Simulation summary

formula & space group & system & theory & remark & result \\
\hline
NiCs2F6 & Fm-3m & positive charge carriers (holes) & r²SCAN+U with spin–orbit coupling & The holes are so heavy that they may hop rather than move in bands, which the calculation assumes & thermopower S with 1e+18 carriers/cm³ at 300 K 765 μV/K; thermopower S with 1e+19 carriers/cm³ at 300 K 567 μV/K; thermopower S with 1e+20 carriers/cm³ at 300 K 371 μV/K; thermopower S with 1e+21 carriers/cm³ at 300 K 187 μV/K \\
ZrBaO3 & I4/mcm & positive charge carriers (holes) & HSE06 with spin–orbit coupling & - & thermopower S with 1e+18 carriers/cm³ at 300 K 740 μV/K; thermopower S with 1e+19 carriers/cm³ at 300 K 542 μV/K; thermopower S with 1e+20 carriers/cm³ at 300 K 345 μV/K; thermopower S with 1e+21 carriers/cm³ at 300 K 157 μV/K \\
GaAgSeS & I2_12_12_1 & n-type conduction & HSE06 with spin–orbit coupling & - & thermopower S with 1e+18 carriers/cm³ at 300 K -260 μV/K; thermopower S with 1e+19 carriers/cm³ at 300 K -98 μV/K; thermopower S with 1e+20 carriers/cm³ at 300 K -26 μV/K \\
ordered Mg0.25Hg0.75Se & P-43m & positive charge carriers (holes) & r²SCAN with spin–orbit coupling & The undoped crystal's own electrons and holes change the coefficient by 10 μV/K or more up to 10¹⁸ per cm³ at 300 K, up to 10¹⁹ at 600 K and up to 10²⁰ at 900 K, and the second set's often at heavier doping and lower temperature too. Those values, of which some even have their sign reversed, hang on the gap, and on giving electrons and holes the same relaxation time. r2SCAN usually makes a gap too narrow. HSE06 gives these bands a gap of 0.65 eV & thermopower S with 1e+18 carriers/cm³ at 300 K 503 μV/K; thermopower S with 1e+19 carriers/cm³ at 300 K 327 μV/K; thermopower S with 1e+20 carriers/cm³ at 300 K 150 μV/K; thermopower S with 1e+21 carriers/cm³ at 300 K 57 μV/K \\
ZrIn2Br6 & P4/mnc & n-type conduction & r²SCAN with spin–orbit coupling & - & thermopower S with 1e+18 carriers/cm³ at 300 K -592 μV/K; thermopower S with 1e+19 carriers/cm³ at 300 K -396 μV/K; thermopower S with 1e+20 carriers/cm³ at 300 K -214 μV/K; thermopower S with 1e+21 carriers/cm³ at 300 K -76 μV/K \\
Ca3VN3 & Cmcm & electrons & r²SCAN with spin–orbit coupling & The undoped crystal's own electrons and holes change the coefficient by 10 μV/K or more up to 10¹⁹ per cm³ at 900 K, and the second set's often at heavier doping and lower temperature too. Those values hang on the gap, and on giving electrons and holes the same relaxation time. r2SCAN usually makes a gap too narrow. HSE06 gives these bands a gap of 1.89 eV & thermopower S with 1e+18 carriers/cm³ at 300 K -559 μV/K; thermopower S with 1e+19 carriers/cm³ at 300 K -362 μV/K; thermopower S with 1e+20 carriers/cm³ at 300 K -178 μV/K; thermopower S with 1e+21 carriers/cm³ at 300 K -76 μV/K \\
La4N2Se2S & C2/m & n-type conduction & r²SCAN with spin–orbit coupling & The undoped crystal's own electrons and holes change the coefficient by 10 μV/K or more up to 10¹⁸ per cm³ at 900 K, and the second set's often at heavier doping and lower temperature too. Those values hang on the gap, and on giving electrons and holes the same relaxation time. r2SCAN usually makes a gap too narrow. HSE06 gives these bands a gap of 1.62 eV & thermopower S with 1e+18 carriers/cm³ at 300 K -570 μV/K; thermopower S with 1e+19 carriers/cm³ at 300 K -372 μV/K; thermopower S with 1e+20 carriers/cm³ at 300 K -178 μV/K; thermopower S with 1e+21 carriers/cm³ at 300 K -38 μV/K \\
PdHgCs2Cl6 & I4/mmm & n-type conduction & r²SCAN with spin–orbit coupling & The undoped crystal's own electrons and holes change the coefficient by 10 μV/K or more up to 10¹⁸ per cm³ at 900 K, and the second set's often at heavier doping and lower temperature too. Those values hang on the gap, and on giving electrons and holes the same relaxation time. r2SCAN usually makes a gap too narrow. HSE06 gives these bands a gap of 2.15 eV & thermopower S with 1e+18 carriers/cm³ at 300 K -581 μV/K; thermopower S with 1e+19 carriers/cm³ at 300 K -384 μV/K; thermopower S with 1e+20 carriers/cm³ at 300 K -195 μV/K; thermopower S with 1e+21 carriers/cm³ at 300 K -71 μV/K \\
vacancy-ordered double perovskite Rb2PdBr6 & Fm-3m & electrons & HSE06 with spin–orbit coupling & - & thermopower S with 1e+18 carriers/cm³ at 300 K -478 μV/K; thermopower S with 1e+19 carriers/cm³ at 300 K -284 μV/K; thermopower S with 1e+20 carriers/cm³ at 300 K -114 μV/K; thermopower S with 1e+21 carriers/cm³ at 300 K -29 μV/K \\
I-WCu2S4 & - & positive charge carriers (holes) & HSE06 with spin–orbit coupling & - & thermopower S with 1e+18 carriers/cm³ at 300 K 567 μV/K; thermopower S with 1e+19 carriers/cm³ at 300 K 371 μV/K; thermopower S with 1e+20 carriers/cm³ at 300 K 192 μV/K; thermopower S with 1e+21 carriers/cm³ at 300 K 81 μV/K \\
Rh3PrC & Pm-3m & positive charge carriers (holes) & r²SCAN with spin–orbit coupling & The undoped crystal's own electrons and holes change the coefficient by 10 μV/K or more up to 10²¹ per cm³ at 300 K, up to 10²¹ at 600 K and up to 10²¹ at 900 K, and the second set's often at heavier doping and lower temperature too. Those values, of which some even have their sign reversed, hang on the overlap, and on giving electrons and holes the same relaxation time. r2SCAN can close a real gap. In the DFT code and without spin-orbit coupling, HSE06 gives these bands no gap & thermopower S with 1e+18 carriers/cm³ at 300 K -6 μV/K; thermopower S with 1e+19 carriers/cm³ at 300 K -6 μV/K; thermopower S with 1e+20 carriers/cm³ at 300 K -6 μV/K; thermopower S with 1e+21 carriers/cm³ at 300 K -4 μV/K \\
chalcopyrite CdSiSb2 & - & n-type conduction & HSE06 with spin–orbit coupling & - & thermopower S with 1e+18 carriers/cm³ at 300 K -172 μV/K; thermopower S with 1e+19 carriers/cm³ at 300 K -131 μV/K; thermopower S with 1e+20 carriers/cm³ at 300 K -97 μV/K \\
TiBaO3 & C222_1 & positive charge carriers (holes) & HSE06 with spin–orbit coupling & - & thermopower S with 1e+18 carriers/cm³ at 300 K 596 μV/K; thermopower S with 1e+19 carriers/cm³ at 300 K 399 μV/K; thermopower S with 1e+20 carriers/cm³ at 300 K 213 μV/K; thermopower S with 1e+21 carriers/cm³ at 300 K 106 μV/K \\
Lu2(CN2)3 & R-3c & electrons & r²SCAN with spin–orbit coupling & - & thermopower S with 1e+18 carriers/cm³ at 300 K -709 μV/K; thermopower S with 1e+19 carriers/cm³ at 300 K -511 μV/K; thermopower S with 1e+20 carriers/cm³ at 300 K -314 μV/K; thermopower S with 1e+21 carriers/cm³ at 300 K -129 μV/K \\
CaSr2P2 & Cmc2_1 & positive charge carriers (holes) & r²SCAN with spin–orbit coupling & - & thermopower S with 1e+18 carriers/cm³ at 300 K 506 μV/K; thermopower S with 1e+19 carriers/cm³ at 300 K 312 μV/K; thermopower S with 1e+20 carriers/cm³ at 300 K 144 μV/K; thermopower S with 1e+21 carriers/cm³ at 300 K 42 μV/K \\
Al10MgO16 & R3m & n-type conduction & HSE06 with spin–orbit coupling & - & thermopower S with 1e+18 carriers/cm³ at 300 K -375 μV/K; thermopower S with 1e+19 carriers/cm³ at 300 K -187 μV/K; thermopower S with 1e+20 carriers/cm³ at 300 K -55 μV/K \\
TlK & P6_3/mmc & n-type conduction & HSE06 with spin–orbit coupling & - & thermopower S with 1e+18 carriers/cm³ at 300 K 19 μV/K; thermopower S with 1e+19 carriers/cm³ at 300 K -52 μV/K; thermopower S with 1e+20 carriers/cm³ at 300 K -78 μV/K; thermopower S with 1e+21 carriers/cm³ at 300 K -60 μV/K \\
RbTl(SO4)2 & R32 & holes & r²SCAN with spin–orbit coupling & - & thermopower S with 1e+18 carriers/cm³ at 300 K 692 μV/K; thermopower S with 1e+19 carriers/cm³ at 300 K 494 μV/K; thermopower S with 1e+20 carriers/cm³ at 300 K 301 μV/K; thermopower S with 1e+21 carriers/cm³ at 300 K 130 μV/K \\
CdSrGe & Pnma & positive charge carriers (holes) & r²SCAN with spin–orbit coupling & The undoped crystal's own electrons and holes change the coefficient by 10 μV/K or more up to 10²⁰ per cm³ at 300 K, up to 10²⁰ at 600 K and up to 10²¹ at 900 K, and the second set's often at heavier doping and lower temperature too. Those values, of which some even have their sign reversed, hang on the overlap, and on giving electrons and holes the same relaxation time. r2SCAN can close a real gap. HSE06 gives these bands no gap & thermopower S with 1e+18 carriers/cm³ at 300 K -24 μV/K; thermopower S with 1e+19 carriers/cm³ at 300 K -23 μV/K; thermopower S with 1e+20 carriers/cm³ at 300 K -5 μV/K; thermopower S with 1e+21 carriers/cm³ at 300 K 19 μV/K \\
GaInBa2O5 & Imma & n-type conduction & r²SCAN with spin–orbit coupling & - & thermopower S with 1e+18 carriers/cm³ at 300 K -334 μV/K; thermopower S with 1e+19 carriers/cm³ at 300 K -152 μV/K; thermopower S with 1e+20 carriers/cm³ at 300 K -41 μV/K \\
Pd2Si & P-62m & holes & HSE06 with spin–orbit coupling & - & thermopower S with 1e+18 carriers/cm³ at 300 K 5 μV/K; thermopower S with 1e+19 carriers/cm³ at 300 K 5 μV/K; thermopower S with 1e+20 carriers/cm³ at 300 K 5 μV/K; thermopower S with 1e+21 carriers/cm³ at 300 K 5 μV/K \\
ordered Cd0.8Zn0.2S & R3m & positive charge carriers (holes) & r²SCAN with spin–orbit coupling & - & thermopower S with 1e+18 carriers/cm³ at 300 K 551 μV/K; thermopower S with 1e+19 carriers/cm³ at 300 K 355 μV/K; thermopower S with 1e+20 carriers/cm³ at 300 K 174 μV/K; thermopower S with 1e+21 carriers/cm³ at 300 K 69 μV/K \\
Ga3Ca3SbSi2O14 & P321 & n-type conduction & r²SCAN with spin–orbit coupling & - & thermopower S with 1e+18 carriers/cm³ at 300 K -394 μV/K; thermopower S with 1e+19 carriers/cm³ at 300 K -204 μV/K; thermopower S with 1e+20 carriers/cm³ at 300 K -64 μV/K \\
AgCs2SbCl6 double perovskite & Fm-3m & positive charge carriers (holes) & HSE06 with spin–orbit coupling & - & thermopower S with 1e+18 carriers/cm³ at 300 K 509 μV/K; thermopower S with 1e+19 carriers/cm³ at 300 K 314 μV/K; thermopower S with 1e+20 carriers/cm³ at 300 K 142 μV/K; thermopower S with 1e+21 carriers/cm³ at 300 K 30 μV/K \\
KTiPSe5 & C2/m & electrons & HSE06 with spin–orbit coupling & - & thermopower S with 1e+18 carriers/cm³ at 300 K -616 μV/K; thermopower S with 1e+19 carriers/cm³ at 300 K -418 μV/K; thermopower S with 1e+20 carriers/cm³ at 300 K -223 μV/K; thermopower S with 1e+21 carriers/cm³ at 300 K -43 μV/K \\
ordered Ga0.75Al0.25Sb & P-43m & positive charge carriers (holes) & r²SCAN with spin–orbit coupling & The undoped crystal's own electrons and holes change the coefficient by 10 μV/K or more up to 10¹⁸ per cm³ at 600 K and up to 10¹⁹ at 900 K, and the second set's often at heavier doping and lower temperature too. Those values, of which some even have their sign reversed, hang on the gap, and on giving electrons and holes the same relaxation time. r2SCAN usually makes a gap too narrow. HSE06 gives these bands a gap of 0.83 eV & thermopower S with 1e+18 carriers/cm³ at 300 K 395 μV/K; thermopower S with 1e+19 carriers/cm³ at 300 K 207 μV/K; thermopower S with 1e+20 carriers/cm³ at 300 K 71 μV/K \\
luzonite-type In3GaAs4 & P-43m & electrons & r²SCAN with spin–orbit coupling & The undoped crystal's own electrons and holes change the coefficient by 10 μV/K or more up to 10¹⁸ per cm³ at 600 K and up to 10¹⁸ at 900 K, and the second set's often at heavier doping and lower temperature too. Those values hang on the gap, and on giving electrons and holes the same relaxation time. r2SCAN usually makes a gap too narrow. HSE06 gives these bands a gap of 0.48 eV & thermopower S with 1e+18 carriers/cm³ at 300 K -79 μV/K; thermopower S with 1e+19 carriers/cm³ at 300 K -33 μV/K \\
TeO3 & Pnma & electrons & HSE06 with spin–orbit coupling & - & thermopower S with 1e+18 carriers/cm³ at 300 K -426 μV/K; thermopower S with 1e+19 carriers/cm³ at 300 K -234 μV/K; thermopower S with 1e+20 carriers/cm³ at 300 K -82 μV/K \\
Mg3SeS2 & Cc & holes & HSE06 with spin–orbit coupling & - & thermopower S with 1e+18 carriers/cm³ at 300 K 638 μV/K; thermopower S with 1e+19 carriers/cm³ at 300 K 441 μV/K; thermopower S with 1e+20 carriers/cm³ at 300 K 253 μV/K; thermopower S with 1e+21 carriers/cm³ at 300 K 96 μV/K \\
C15 Laves phase Pd2Ba & Fd-3m & positive charge carriers (holes) & HSE06 with spin–orbit coupling & - & thermopower S with 1e+18 carriers/cm³ at 300 K -29 μV/K; thermopower S with 1e+19 carriers/cm³ at 300 K -29 μV/K; thermopower S with 1e+20 carriers/cm³ at 300 K -27 μV/K; thermopower S with 1e+21 carriers/cm³ at 300 K 10 μV/K \\
AlHg2AgS4 & I-42m & n-type conduction & r²SCAN with spin–orbit coupling & The undoped crystal's own electrons and holes change the coefficient by 10 μV/K or more up to 10¹⁸ per cm³ at 900 K, and the second set's often at heavier doping and lower temperature too. Those values hang on the gap, and on giving electrons and holes the same relaxation time. r2SCAN usually makes a gap too narrow. HSE06 gives these bands a gap of 1.55 eV & thermopower S with 1e+18 carriers/cm³ at 300 K -248 μV/K; thermopower S with 1e+19 carriers/cm³ at 300 K -92 μV/K; thermopower S with 1e+20 carriers/cm³ at 300 K -27 μV/K \\
InAuGeS3 & Cmcm & n-type conduction & r²SCAN with spin–orbit coupling & The undoped crystal's own electrons and holes change the coefficient by 10 μV/K or more up to 10¹⁸ per cm³ at 900 K, and the second set's often at heavier doping and lower temperature too. Those values hang on the gap, and on giving electrons and holes the same relaxation time. r2SCAN usually makes a gap too narrow. HSE06 gives these bands a gap of 1.23 eV & thermopower S with 1e+18 carriers/cm³ at 300 K -361 μV/K; thermopower S with 1e+19 carriers/cm³ at 300 K -187 μV/K; thermopower S with 1e+20 carriers/cm³ at 300 K -85 μV/K; thermopower S with 1e+21 carriers/cm³ at 300 K -52 μV/K \\